formula, symmetry, method, r2SCAN gap without the coupling [eV]
Y2NBrCl2, C2/m, r2SCAN meta-GGA, 2.28
NaGeP, No. 160, r2SCAN meta-GGA, 0.89